{"formula": "Y6GaAl2", "sg": "Immm", "xc": "DFT-r2SCAN", "resistivity × MFP, worst axis [×10⁻¹⁶ Ω m²]": 79.7}
{"formula": "Ba2CaO2F2", "sg": "I4/mmm, #139", "xc": "DFT-r2SCAN", "ratio of bulk to shear moduli (K/G)": 2.31, "longitudinal sound velocity v_L [km/s]": 4.74, "transverse sound velocity [km/s]": 2.48, "average sound velocity [km/s]": 2.78, "Debye temperature θ_D [K]": 311, "κ_ph,min [W/(m·K)]": 0.76}